Computed values

orthorhombic C2N2Te2 in P212121, orthorhombic by HSE06+D3 → calculated E_g 3.1 eV